Computed values

Task: estimate the LAK + Boltzmann transport with a constant mean free path result for permingeatite (Cu₃SbSe₄) (relaxed using the r2SCAN functional) (remark: not checked against measurements).
Answer: Δρ_⊥/ρ_0 (orbital, averaged over three axes, Bλ = 100 T·nm) 2.4 %, Δρ_⊥/ρ_0 (orbital, averaged over three axes, Bλ = 1000 T·nm) 84 %, relative resistivity change from orbital motion in a longitudinal magnetic field, averaged over three axes at Bℓ = 100 T nm 1.9 % and relative resistivity change from orbital motion in a longitudinal magnetic field, averaged over three axes at Bℓ = 1000 T nm 26 %

Q: What does transition-state theory on rev-vdW-DF2//r2SCAN+rVV10 give for the reaction MoO2Cl2 → MoO2Cl* + Cl* at a full inhibitor layer of trimethoxy(phenyl)silane (bound by SiPh(OMe)3 → SiC9H13O3* + ½ H2; 1.3 per nm²) on bare Mo(110) surface (1.54 nm² supercell, gas pressure 10 Pa) (remark: not checked against measurements; an unconfirmed saddle; the product can fall back, so it assumes a further step that takes 1 s; with estimated vibrations)?
A: The log10 of the site-normalized net reaction rate in s⁻¹ at 250 °C, with competing channels neglected is 3.6, the log10 of the site-normalized net reaction rate in s⁻¹ at 400 °C, with competing channels neglected is 2.9 and the log10 of the site-normalized net reaction rate in s⁻¹ at 550 °C, with competing channels neglected is 2.4.

Task: estimate the r2SCAN with HSE06 band edges result for an As-for-Li substitution (As_Li) in ferroelectric lithium tantalate (remark: a further charge may be stable).
Answer: highest stable charge state 4 e and q_min (lowest stable charge state) 2 e

Q: What does r2SCAN + spin-orbit coupling + Boltzmann transport with a constant mean free path give for YPt₂Si (space group Pnma) (r2SCAN-relaxed structure, c < b < a) (remark: the same calculation in r2SCAN missed its lab check)?
A: The 1/(e·abs(mean R_H)) at 295 K is 1.19 ×10²² cm⁻³ and the Hall mobility per nm of mean free path at 295 K is 1.96 cm2/V·s.